Simulation summary

## β-carborundum, point defect Fe_{Si}, overall spin moment 3 μB when the defect charge is +1, 4 μB when it is 0
HISS results
remark: such barriers missed their lab check, and real ones can be far lower
Marcus-theory energy barrier to hole capture, initial charge 0: 0.07 eV

## reaction Rh(acac)(cod)* → Rh(CH3C(O)CHC(CH2)O)(cod)* + H* on Rh(111) precovered with 7.6 O per nm², 1.57 nm² cell, acac: acetylacetonate, cod: 1,5-cyclooctadiene
optB88-vdW//rev-vdW-DF2 results
remark: the same calculation in rev-vdW-DF2 missed its lab check on clean surfaces' barriers; the layer has a lower arrangement that the search missed; the layer rearranges into a higher form than its reference, and a lower one may exist; the search may have missed a lower arrangement of the layer
TS energy shift, covered minus clean surface, gas-referenced: 1.32 eV